First-principles data

| compound | symmetry | case | method | remark | result |
|---|---|---|---|---|---|
| dissociation of Ga(NH2)⁺ into Ga and NH2⁺ in the gas phase | - | - | ωB97M-V//ωB97X-D3(BJ) | not checked against measurements | dissociation energy D_0 6.27 eV |
| In-Ga-O in the amorphous phase (In:Ga at. ratio 1:1) | - | 14 O atoms (those within 4 Å of the defect) at an O vacancy holding one H (charge -1; as H on metal; the missing O was bonded to 3 In and 1 Ga; nearest metals In at 2.0 Å, Ga at 2.1 Å, In at 2.2 Å, In at 2.4 Å and Ga at 3.2 Å) | r2SCAN meta-GGA | not checked against measurements; a learned potential made the glass; it may ionize in a larger cell; metals trap two of the electrons, and in HSE06 such forms are almost never as stable as charge +1; without the cell's charged background, about 0.2 eV higher per unit of positive charge | initial-state ⟨E_B(defect) − E_B(no defect)⟩ for the O 1s level of the same atoms -0.10 eV |
| two-atom system of uncharged Li and Y in free space | - | lowest electronic state found, relative to the separate atoms | scalar-relativistic Hartree-Fock | not checked against measurements | energy relative to the separated atoms at R = 0.8 Å 75.14 eV; energy relative to the separated atoms at R = 0.9 Å 50.96 eV; energy relative to the separated atoms at R = 1 Å 34.70 eV; energy relative to the separated atoms at R = 1.1 Å 23.63 eV; energy relative to the separated atoms at R = 1.2 Å 16.16 eV; energy relative to the separated atoms at R = 1.3 Å 11.16 eV |
| zircon-type hafnium orthosilicate | - | (B_Si + V_O) complex, in its lowest form at each charge | HSE06 hybrid DFT | the supercell may bias an open shell's anisotropy; it may have changed its form; not checked against measurements | Fermi level above E_V at which the stable charge state changes between +1 and 0, with +2% biaxial strain in the (001) plane 4.975 eV |
| HfO2 (polar orthorhombic Pca2₁) doped with In on 12.5% of the cation sublattice and charge-balanced by vacancies on 3.12% of O sites | - | stress-free, one quasi-random Hf28In4O62 cell, single domain, axis 1 the long one and 3 along the polarization as counted from fluorite | DFT-LDA | not checked against measurements | second-order elastic constant C44 81 GPa; second-order elastic constant C55 78 GPa; second-order elastic constant C66 114 GPa |
| zinc blende GaN doped with 33.3% Nd on the cation sites | - | stress-free, one quasi-random Ga32Nd16N48 cell | r2SCAN meta-GGA | not checked against measurements; sensitive to the k-mesh or electronic state | relative energy with respect to the wurtzite phase 52.1 meV per formula unit |
| tetragonal Hf0.5Zr0.5O2 in P42/nmc with V at 12.5% of the cation sites and cation vacancies at 3.12% of the cation sites for charge neutrality | - | stress-free, one quasi-random Zr14Hf13V4O64 cell | HSE06 on r2SCAN+rVV10 geometries | not checked against measurements; the tetragonal cell is distorted, and is tetragonal only on average | top of the occupied states relative to that of the polar Pca2_1 phase, anion-aligned -0.03 eV; conduction band edge relative to that of the polar Pca21 phase, with levels aligned at the anions 0.28 eV |
| gas-phase dissociation Nb(OEt)2⁺ → Nb(OEt) + OEt⁺ (rearranged) | - | - | ωB97M-V//ωB97X-D3(BJ) | not checked against measurements | dissociation energy D_0 4.90 eV |
| gas-phase DEA reaction SiCl2Br + e⁻ → SiClBr + Cl⁻ | - | - | CCSD(T)//ωB97X-D3(BJ) | not checked against measurements | thermodynamic threshold energy at 0 K -0.73 eV |
| Mg-doped wurtzite ZnO with Mg on 25% of cation sites, confined to alternate (0001) planes | - | stress-free, Zn36Mg12O48 cell, single domain | DFT (PBEsol) | the same calculation in r2SCAN+rVV10 missed its lab check | piezo coefficient d33 13.6 pm/V; piezo coefficient d31 -6.4 pm/V; piezo coefficient d15 -12.3 pm/V; d33,f (clamped film, along c) 6.83 pm/V |
| ZrO2 (polar orthorhombic Pca2₁) doped with La on 6.25% of the cation sublattice and charge-balanced by vacancies on 1.56% of O sites | - | (001) film at +3% biaxial strain, one quasi-random Zr30La2O63 cell, single domain, axis 1 the long one and 3 along the polarization as counted from fluorite | DFT-LDA | not checked against measurements | second-order elastic constant C44 74 GPa; second-order elastic constant C55 53 GPa; second-order elastic constant C66 81 GPa |
| bare (001)-oriented monoclinic WO3 surface | - | ordered monolayer of the phosphonic acid C11H25O4P (R-PO(OH)2 → RPO3H* + H*, R = 11-hydroxyundecyl, H* on a surface anion) | r2SCAN+rVV10 on rev-vdW-DF2 geometries | not checked against measurements; a small difference, which magnifies errors; at one density or more, protons moved, so the layer isn't quite the equation's product | ΔE_rxn per additional molecule for a coverage change from 1.84 to 3.69 nm⁻² (exothermic if negative) -3.0 eV |
| Al5Mo | R-3c | 0.2 at.% excess Al | RPBE + transition-state theory with r2SCAN vibrations | the same calculation in r2SCAN missed its lab check on diffusion in compounds; a lower path may exist | local Arrhenius slope −k_B ∂ln D/∂(1/T) at 300 °C for net-transport, non-tracer D of Mo along c 4.32 eV; log10 D_Mo (cm²/s) at 100 °C, ∥ c, net transport, not tracer -60.6; log10 D_Mo (cm²/s) at 300 °C, ∥ c, net transport, not tracer -40.2; log10 D_Mo (cm²/s) at 400 °C, ∥ c, net transport, not tracer -34.6 |
| adsorbed cyclo[C(C(CH)(CH2))CCHC(CH3)CHCH] on the Ru(10-15) surface | - | - | optB88-vdW//rev-vdW-DF2 | the same calculation in rev-vdW-DF2 missed its lab check | formation energy relative to CH4(g) and H2(g) 7.25 eV |
| the gas-phase dissociative ionization e⁻ + IrH3 → IrH2 + H⁺ + 2 e⁻ | - | - | B2GP-PLYP-D3(BJ)//ωB97X-D3(BJ) | not checked against measurements | thermodynamic threshold energy at 0 K 16.71 eV |
| the gas-phase dissociative ionization e⁻ + SnH(NMe2)2 → SnH(NMe2) + NMe2⁺ + 2 e⁻ | - | - | r2SCAN-D4//ωB97X-D3(BJ) | not checked against measurements; a ground state's spin is unsure; the ion is taken intact, though it has a lower isomer | thermodynamic threshold energy at 0 K 9.61 eV |
| fluorinated (-111)-oriented surface of monoclinic-phase HfO2 with fluorine at 18.3 atoms per square nanometre | - | one impact of a neutral 25 eV Ar atom, incident along the normal, aimed at a point 0.1 Å from the highest Hf atom, on a line that passes 0.54 Å from F 1.8 Å above the top and 0.10 Å from Hf at the top, slab at 0 K | PBEsol on r2SCAN geometries | not checked against measurements; one trajectory, not a mean | permanent energy change of the relaxed substrate and any sputtered or scattered species at rest, referenced to the unbombarded substrate and free projectile 1.24 eV |
| gas-phase reaction Fe(C5Me5)2 → Fe(C5Me5) + C5Me5 | - | - | a collision-limit estimate on ωB97M-V//PBE0-D3(BJ) | not checked against measurements; the functionals disagree widely | maximum possible log10 k∞ at 200 °C, k∞ in s⁻¹ -24.2; maximum possible log10 k∞ at 300 °C, k∞ in s⁻¹ -15.8; maximum possible log10 k∞ at 400 °C, k∞ in s⁻¹ -10.0 |
| SiBrCl adsorbed on Si-terminated C54-TiSi2(111) | - | - | rev-vdW-DF2 | some starts fell apart, so it may be short-lived | Bader charge on the adsorbate (net) -0.30 e; ΔWF on adsorption, 1.36 nm² per adsorbate 0.22 eV; ω_max of the adsorbate (harmonic) 479 cm⁻¹ |
| gas-phase reaction Hf(NH2)4 → Hf(NH2)3 + NH2 | - | - | r2SCAN-D4//PBE0-D3(BJ) | not checked against measurements | bond dissociation enthalpy (BDE) at 298 K 418.1 kJ/mol |
| gas-phase ion-pair formation e⁻ + TaCl3(NMe2) → TaCl2(NMe2)⁺ + Cl⁻ + e⁻ | - | - | B2GP-PLYP-D3(BJ)//ωB97X-D3(BJ) | not checked against measurements | thermodynamic threshold energy at 0 K 7.50 eV |
| SiCl3⁻ formation through loss of neutral O2CH in DEA to gaseous SiCl3(O2CH) | - | - | PBE0-D3(BJ)//ωB97X-D3(BJ) | not checked against measurements | thermodynamic threshold energy at 0 K 1.93 eV |
| pristine W(110) | - | (cyclopentadienyl)trimethoxohafnium adsorbed, 1.13 nm² cell | rev-vdW-DF2//r2SCAN+rVV10 | this method missed its lab check on desorption | molecular ΔE_ads (negative for binding) -3.30 eV |
| gas-phase reaction SnCl3(OEt) → SnCl3 + OEt | - | - | ωB97M-V//PBE0-D3(BJ) | not checked against measurements | bond dissociation enthalpy (BDE) at 298 K 298.0 kJ/mol; ΔG_rxn at 298 K and 1 bar 243 kJ/mol; ΔG_rxn at 500 K and 1 bar 203 kJ/mol; ΔG_rxn at 700 K and 1 bar 164 kJ/mol |